Simulation summary

Task: estimate the r2SCAN+rVV10 result for SnKCsI6 in P3.
Answer: heat of formation -0.98 eV per atom

Task: estimate the r2SCAN+rVV10 result for Ba2HgP2 in Cmc21.
Answer: crystallographic density Dx 5.90 g/cm^3, energy above the lowest-energy combination of other phases 14 meV atom⁻¹ and cohesive energy per atom 3.47 eV per atom

Q: What does HSE give for Rb2LiTlF6 in Fm-3m?
A: The mean atomic volume is 15.8 A^3/atom.

Q: What does r²SCAN give for CsSmCdSe3 in Cmcm?
A: The heat of formation is -1.61 eV per atom.

Q: What does r2SCAN+rVV10 give for TaKS3 in Pnma?
A: The crystallographic density Dx is 4.57 g/cm^3, the energy above the lowest-energy combination of other phases is -28 meV atom⁻¹ and the cohesive energy per atom is 5.02 eV per atom.

Q: What does HSE give for Zn5ClO31N9 in P1?
A: The computed smallest valence-to-conduction band separation at the same k-point is 4.46 eV.

Q: What does r2SCAN+rVV10 give for Bi2HgRa2 in Cmc2_1?
A: The crystallographic density Dx is 8.46 g/cm^3, the cohesive energy per atom is 2.64 eV per atom and the electronic density of states at the Fermi level N(EF) is 0.01 per eV per atom.

Q: What does HSE give for Cs2N8 in Imm2?
A: The heat of formation is 0.01 eV per atom.

Task: estimate the G0W0@r2SCAN (with r2SCAN's spin-orbit coupling added) result for LuRbCl4 in P2/c.
Answer: computed direct bandgap Eg,dir (G0W0 with SOC) 8.48 eV and computed minimum direct gap minus fundamental gap from G0W0 with spin-orbit coupling 0.00 eV

Task: estimate the r²SCAN result for CaPdSn2 in Cmcm.
Answer: net magnetization 0.00 μB/atom

Task: estimate the HSE result for AgCu2K3P2 in C2/m.
Answer: computed smallest valence-to-conduction band separation at the same k-point 2.05 eV

Q: What does r²SCAN give for AlTl2F4 in I4/mmm?
A: The crystallographic density Dx is 7.21 g/cm^3, the energy above the lowest-energy combination of other phases is 137 meV atom⁻¹ and the electronic density of states at the Fermi level N(EF) is 0.40 per eV per atom.

Task: estimate the GGA-PBE result for SbPO4 in P2_1/m.
Answer: net magnetization 0.00 μB/atom

Task: estimate the r2SCAN+U+rVV10 result for MoTl3Cl5 in C2.
Answer: mean atomic volume 29.0 A^3/atom

Q: What does r²SCAN give for ReIr2O6 in P4_2/mnm?
A: The mean atomic volume is 10.8 A^3/atom.

Q: What does linear response in PBEsol give for Ti3N in P6_322?
A: The total EPC strength is 0.22.

Task: estimate the a learned potential, on a structure that the potential relaxed and DFT didn't result for FeBi2KO6 in Cc.
Answer: mean atomic volume of the structure optimised with a machine-learned potential and not with DFT 13.28 A^3/atom, ΔEf with both energy and relaxation from an ML potential instead of DFT -1.314 eV per atom and energy relative to competing phases from a machine-learning potential, on a geometry optimized with the potential but not with DFT 51 meV atom⁻¹

Task: estimate the PBEsol, harmonic result for TcAl2 in Cmcm.
Answer: lowest zone-centre optic phonon wavenumber calculated with PBEsol (negative when imaginary) 154 1/cm, highest Γ-point phonon frequency without LO-TO splitting (PBEsol) 447 1/cm, PBEsol frequency of the softest cell-doubling mode (negative values denote imaginary modes) -56 1/cm, largest imaginary phonon frequency from PBEsol (shown as negative, 0 if none) -56 1/cm and PBEsol highest phonon frequency ω_max 471 1/cm

Task: estimate the HSE result for He2MoS2 in P3m1.
Answer: computed Eg 2.16 eV

Task: estimate the HSE result for BiOF in C2/m.
Answer: net magnetization 0.00 μB/atom

Task: estimate the DD-r2SCANH with spin-orbit coupling result for LuCuSe2 in P3m1.
Answer: DD-r²SCANH Eg(min. direct) − Eg(fundamental) 0.38 eV

Task: estimate the r²SCAN result for CrMgAs in P4/nmm.
Answer: heat of formation -0.47 eV per atom

Q: What does r²SCAN give for layered perovskite Ti3La2K2O10?
A: The mean atomic volume is 13.2 A^3/atom.

Task: estimate the HSE result for K3As in P6_3/mmc.
Answer: computed smallest valence-to-conduction band separation at the same k-point 0.79 eV

Task: estimate the r2SCAN+U result for ReCoCa2O6 in P2_1/c.
Answer: computed smallest valence-to-conduction band separation at the same k-point 0.18 eV

Q: What does HSE give for HfBe2Ba2O6 in R-3m?
A: The computed smallest valence-to-conduction band separation at the same k-point is 6.33 eV and the crystallographic density Dx is 6.41 g/cm^3.

Experimentally, TiZnO3 (R-3) has a density of 5.12 g/cm³ (298 K).
Q: What does r2SCAN+rVV10 give for LiNbO3-type TiZnO3 in R3c?
A: The crystallographic density Dx is 5.27 g/cm^3, the energy above the lowest-energy combination of other phases is 25 meV atom⁻¹ and the cohesive energy per atom is 5.71 eV per atom.

Task: estimate the r²SCAN result for Ru8SrNaO16 in P4/m.
Answer: net magnetization 0.10 μB/atom

Q: What does r²SCAN give for Fe9Zr2Si8 in P6/mmm?
A: The mean atomic volume is 12.9 A^3/atom.

Task: estimate the r2SCAN+rVV10 result for LiCu3Se3 in I4/mmm.
Answer: net magnetization 0.00 μB/atom

When WO3 (P21/c) is measured, the density is 7.16 g/cm³ (crystalline, approximate).
Task: estimate the r2SCAN+D4 result for WO3 in P2_1/m.
Answer: crystallographic density Dx 7.71 g/cm^3 and energy above the lowest-energy combination of other phases 76 meV atom⁻¹

Q: What does r²SCAN give for Al3GaLa in I4mm?
A: The net magnetization is 0.00 μB/atom.